DFT results

formula & symmetry & case & functional & remark & result \\
\hline
H-terminated Si(110) & - & reaction H* + H* → H2(g) (recombinative desorption) at two bonded surface atoms (Si-H and Si-H), 1.25 nm² surface cell & r²SCAN+rVV10 & this method missed its lab check on barriers & activation barrier 2.85 eV; reverse barrier (from the adsorbed products) 0.61 eV \\
wurtzite Al$_{0.67}$Sc$_{0.33}$N in which Be replaces 2.08% of the cations and O replaces 2.08% of the anions & - & zero stress, one Al$_{31}$Sc$_{16}$BeN$_{47}$O special quasirandom structure (SQS) & r²SCAN & the same calculation in r2SCAN+rVV10 missed its lab check & optical permittivity perpendicular to c 4.91; optical permittivity along c 5.15 \\
O vacancy in amorphous HfO$_2$ stack with Pt(111) electrodes & - & interface #1, 5.6 Å from the electrode's outermost atomic layer, in amorphous HfO$_2$, CN = 3 (Hf), 9.9×10¹³/cm² & HSE & one site in one model; only metastable here; includes a wider rearrangement of the stack; a lone defect's would differ; run without spin; not checked against measurements & formation energy at the electrode's Fermi level (against O2 molecules) 2.87 eV; scavenging energy to move this site's O into the electrode (negative if favourable) (between the electrode's inner atoms) 3.82 eV \\
hexafluorobutadiene adsorbed on bare monoclinic ZrO2(-111) & - & coverage 0.75 per nm², reacted: split into C4F4 (on O and Zr) and 2 × F (on Zr), 2 C-F bonds opened & HSE06-D3//r²SCAN+rVV10 & not checked against measurements; other products may be lower & reactive adsorption energy from the gas (negative if exothermic) -3.85 eV \\
junction in which an hcp titanium (0001) film of 7 atomic planes joins two bcc tungsten (110) surfaces & - & bottom-up layer order, 15:14:15 surface-cell ratio, up to 1.3% applied strain, close-packed rows parallel & r²SCAN & an idealized interface & interlayer spacing (between the Ti and the upper W) 2.29 Å; shortest Ti-W distance (between the Ti and the upper W) 2.67 Å \\
β-phase Si$_3$N$_4$(0001) with 6.0 NH$_2$ and 6.0 NH per square nanometre and H$_2$ adsorbed on it & - & associative (non-dissociative) adsorption at 0.67 nm⁻² & HSE06-D3//r²SCAN+rVV10 & not checked against measurements & adsorption energy (negative if bound) -0.08 eV \\
gaseous SnBr2⁻ & - & doublet, anion of: tin dibromide & ωB97X-D3(BJ) & - & Hirshfeld charge on the Sn atom -0.16 e; Hirshfeld charge on each Br atom -0.42 e; Hirshfeld spin population on the Sn atom 0.88; Hirshfeld spin population on each Br atom 0.06 \\
bromellite (BeO) & - & boron replacing beryllium, defect charge -1, B in a relaxed off-site position, scattering by free carriers excluded, 1e20 defects per cm³ & PBEsol (partly with r²SCAN force constants) + T-matrix and Boltzmann transport & the same calculation in r2SCAN missed its lab check on dopants that give free carriers; the defect's scattering is probably a little low & mean phonon-defect scattering rate (3 THz) 4.9 ns⁻¹; mean phonon-defect scattering rate (4 THz) 27 ns⁻¹; mean phonon-defect scattering rate (6 THz) 150 ns⁻¹; mean phonon-defect scattering rate (8 THz) 130 ns⁻¹; mean phonon-defect scattering rate (12 THz) 160 ns⁻¹; mean phonon-defect scattering rate (16 THz) 160 ns⁻¹ \\
beta-Ga2O3 & C2/m & As on Ga's site, octahedral Ga site, neutral, 1e20 defects/cm³, axes b < c < a & PBEsol (partly with r²SCAN force constants) + T-matrix and Boltzmann transport & the same calculation in r2SCAN missed its lab check & lattice thermal conductivity at 300 K (along a) 11.7 W/(m K); lattice thermal conductivity at 300 K (along b) 19.1 W/(m K); lattice thermal conductivity at 300 K (perpendicular to a and b) 15.4 W/(m K) \\
SiO$_2$ (amorphous, Si-CH$_3$ coverage 4.1 nm⁻²) & - & C atom (in a molecule with no bond to the surface; bonded to H, O and C) of intact adsorbed benzaldehyde, at a coverage of 0.69/nm² & r²SCAN ΔSCF on r²SCAN+rVV10 geometries & its lab check passed, but had no case like this; one small patch, and a learned potential made the glass; at best metastable, as a reacted form is lower & core-level C 1s binding energy (from the vacuum level of the adsorbate-free surface, calibrated to one measured line) 291.82 eV \\
splitting of a free InF$_2$(OH) molecule into neutral InF(OH) and F fragments & - & - & B2GP-PLYP-D3(BJ)//ωB97X-D3(BJ) & not checked against measurements & bond dissociation energy at 0 K 4.41 eV \\
the reaction SiClF3* → SiF3* + Cl* on Si-terminated tetragonal MoSi2(112) & - & - & RPBE//rev-vdW-DF2 & - & energy of the transition state relative to the gas-phase reactant 0.91 eV \\
reaction of BCl$_3$ with H$_2$O$_2$ to form BCl$_2$OOH and HCl in the gas phase & - & - & ωB97M-V//ωB97X-D3(BJ) & - & reaction enthalpy at 298 K -49.2 kJ/mol; Gibbs energy of reaction at 100 °C and 1 bar -46.8 kJ/mol; Gibbs energy of reaction at 200 °C and 1 bar -46.3 kJ/mol; Gibbs energy of reaction at 300 °C and 1 bar -45.9 kJ/mol; Gibbs energy of reaction at 400 °C and 1 bar -45.6 kJ/mol \\
a-InGaZnO$_4$ at a low density of 5.53 g/cm³ & - & O atom (bonded to 2 Ga and 2 Zn at 1.87 to 2.20 Å), melt-quench model no. 2, without defects & HSE06 on r²SCAN geometries & such values missed their lab check; a learned potential made the glass; the sign means little, as η is near 1 & quadrupole coupling C_Q of ¹⁷O -2.94 MHz \\
zircon-type ZrSiO$_4$ & - & silicon-site vacancy, ground-state structure at each charge state q & r²SCAN & not checked against measurements & lowest principal value of the elastic dipole (positive if it expands the crystal) (charge -4, Fermi level at the valence band top) 17.6 eV; middle principal value of the elastic dipole (positive if it expands the crystal) (charge -4, Fermi level at the valence band top) 17.6 eV; highest principal value of the elastic dipole (positive if it expands the crystal) (charge -4, Fermi level at the valence band top) 29.8 eV \\
defective WZ Al$_{0.83}$Sc$_{0.17}$N ([V$_{cation}$] = 2.08% of cation sites, [V_N] = 2.08% of N sites, mutually compensating) & - & zero stress, one Al$_{39}$Sc$_8$N$_{47}$ special quasirandom structure (SQS) & GGA-PBEsol & - & longitudinal sound speed along c at open circuit 9.05 km/s \\
the gas-phase dissociative electron attachment e⁻ + MePO3H2 → CH3PO2OH⁻ + H & - & parent molecule: methylphosphonic acid & B2GP-PLYP-D3(BJ)//ωB97X-D3(BJ) & not checked against measurements & thermochemical threshold energy at 0 K 0.81 eV \\
TiC (titanium carbide) & Fm-3m, no. 225 & tungsten replacing titanium & RPBE on r²SCAN geometries & not checked against measurements & solution energy (against bulk W and bulk Ti) 0.79 eV \\
tantalum incorporated at one Al lattice site 4.0 Å beneath the Al$_3$Ta(110) surface (Al-terminated) & - & - & rev-vdW-DF2 & this method missed its lab check on pure metals & substitution energy (Ta taken from solid Ta, Al returned to solid Al) 0.92 eV \\
gas-phase reaction Zn(OiPr)2 + H2O → Zn(OH)(OiPr) + iPrOH & - & - & transition-state theory on ωB97M-V//PBE0-D3(BJ) & not checked against measurements; the saddle lies below the separated products; the reactants first form a complex; the barrier from the reactants' complex may be much higher & log10 of the rate per molecule in s⁻¹ under 100 Pa of the co-reactant (200 °C) 4.2; log10 of the rate per molecule in s⁻¹ under 100 Pa of the co-reactant (300 °C) 3.8; log10 of the rate per molecule in s⁻¹ under 100 Pa of the co-reactant (400 °C) 3.6 \\
splitting of a free AlH(NH$_2$)$_2$ molecule into neutral Al(NH$_2$)$_2$ and H fragments & - & - & PBE0-D3(BJ)//ωB97X-D3(BJ) & not checked against measurements & bond dissociation energy at 0 K 3.51 eV \\
originally bare (0001) face of alpha-Al$_2$O$_3$ after uptake of 2.9 HCl molecules per square nanometer & - & 1.37 nm² surface cell & r²SCAN+rVV10 & from a provisional projection & mean H-O ICOHP (added H bonded to 1 O) -9.00 eV; mean H-O bond order ICOBI (added H bonded to 1 O) 0.76 \\
Ga dangling bond (backed by three N) with Si in place of the Ga near the interface of SiO2 on the polar faces of Al0.25Ga0.75N & - & 0.6 Å into Al$_{0.25}$Ga$_{0.75}$N from its metal-face (0001) plane, which forms interface 1 with SiO$_2$ & TASK & one site in one model; shallow levels aren't counted; the defect moves or rebonds away from this site; its depth differs with its charge & stable charge with the Fermi level at the VBM of Al0.25Ga0.75N 2 e; stable charge with the Fermi level at the CBM of Al0.25Ga0.75N -1 e \\
Be-substituted rocksalt MgO (1 Be_Mg per 16-f.u. cell) & - & (111) film at -2% biaxial strain, space group Cm, pseudocubic axes a ≤ b ≤ c & DFT-LDA & the same calculation in PBEsol on the r2SCAN+rVV10 structure missed its lab check & optical permittivity along a 3.11; optical permittivity along b 3.11; optical permittivity along c 3.11 \\
amorphous HfO2 with 6.7 OH per nm² & - & reaction HfCl4 → HfCl3* + Cl* at a full inhibitor layer of 2,2,6,6-tetramethyl-3,5-heptanedione (enol) (bound by Hthd + OH* → C11H19O2* + H2O; 1.7 per nm²), 1.19 nm² cell, gas at 10 Pa & transition-state theory on r²SCAN+rVV10 & not checked against measurements; from a constrained structure, not a true saddle; one patch of a glass that a learned potential made; the top may be a constrained point on the way into the layer; with estimated vibrations & log10 of the prefactor of the reaction from the adsorbed state in s⁻¹ (250 °C) 11.8; log10 of the rate constant of the reaction from the adsorbed state in s⁻¹ (250 °C) -0.3 \\
Co & Fm-3m & free-standing 1.4 nm thick (111) film, 7 atomic layers, 300 K, current along [1-21] & RPBE on rescaled PBEsol geometries & not checked against measurements & ballistic conductance per width 22.9 G₀/nm; ballistic conductance per cross-sectional area 1.23 ×10¹⁵ S/m²; ratio to the bulk's ballistic conductance per area 0.773; ratio to the bulk's conductivity (at the same constant relaxation time) 0.814; share of the ballistic conductance in the majority spin channel 39 % \\
Mg in place of Hf at the 180° domain wall on (010) in polar orthorhombic (Pca21) HfO2 & - & with the tetragonal pattern reversed and the polar layers in register, which is locally Pbca, charge -2, defect at (0, 0, 0) of the non-polar parent's cell, one defect per 53 Å² of wall, wall moving with oxygen crossing the cation plane & HSE06 on r²SCAN+rVV10 geometries & not checked against measurements; uncorrected for its images' field, which can attract the wall & barrier for the wall to step through the defect (easier direction) 1.077 eV; barrier for the wall to step through the defect (harder direction) 1.122 eV; highest overall climb for the wall to pass the defect (easier direction) 1.086 eV; highest overall climb for the wall to pass the defect (harder direction) 1.122 eV \\
B at the bcc Mo Σ5(001) twist boundary & - & interstitial segregant, 1.01 atoms/nm² of boundary & r²SCAN + Landauer transport & this method missed its lab check on pure metals' clean boundaries; may not be converged & specific resistance added to the clean boundary's 0.020 fΩ m²; specific resistance 1.14 fΩ m²; mean electron reflection probability 58.5 %; Landauer conductance per area 0.5128 ×10¹⁵ S/m² \\
surface-bound AlBrI$_2$ on aluminum-terminated Al$_3$Ti(110) & - & - & RPBE//rev-vdW-DF2 & the same calculation in rev-vdW-DF2 missed its lab check & adsorption energy (negative if bound) -1.34 eV; formation energy (against Al(s), HBr(g), HI(g) and H2(g)) -4.09 eV \\
adsorbed Ru monomer on two Ru monolayers grown pseudomorphically on Cu(111) & - & - & r²SCAN+rVV10 & this method missed its lab check on metal adatoms; the adatom is partly embedded, or the surface buckles under it; probably depends on the cell's size; functionals disagree on its spin; the slab's magnetism may be an artefact; the added element's arrangement is assumed & adsorption energy from the free atom (negative if bound) -7.584 eV \\
cubic SrTiO$_3$ & Pm-3m, no. 221 & lanthanum replacing titanium & HSE & not checked against measurements & highest stable charge 1 e; lowest stable charge -1 e \\
shorted metal-ferroelectric-metal structure of Pca2_1 Hf$_{0.5}$Zr$_{0.5}$O$_2$(111) with Ru(0001) as top and bottom electrodes & - & 6 cation planes thick, ordered alloy, hcp Ru strained to fit the film, abrupt single-domain model, polarization counted from cubic fluorite, with 1 O added for each outermost cation at its top interface, polarized toward the top interface & r²SCAN+rVV10 & the same calculation in HSE06 missed its lab check & electron barrier (interface that the polarization points away from) 1.88 eV; electron barrier (interface that the polarization points toward) 2.64 eV; hole barrier (interface that the polarization points away from) 2.72 eV; hole barrier (interface that the polarization points toward) 1.96 eV \\